* 4-layer GaS slab in the AbbA/CaaC/AbbA/BccB stacking order, stacking listed bottom to top, anions in uppercase: optB86b-vdW (remark: not checked against measurements) atom-averaged electrostatic potential of layer 2 minus that of layer 1 (counting from the bottom) 23.2 mV, atom-averaged electrostatic potential of layer 3 minus that of layer 2 (counting from the bottom) -16.0 mV, atom-averaged electrostatic potential of layer 4 minus that of layer 3 (counting from the bottom) -23.3 mV